At the r²SCAN level, ThCr2Si2-type BaRh2As2 (I4/mmm) shows an average atomic basin volume of barium from Bader analysis of 26.5 Å³, an average atomic basin volume of rhodium from Bader analysis of 18.2 Å³ and an average atomic basin volume of arsenic from Bader analysis of 22.0 Å³.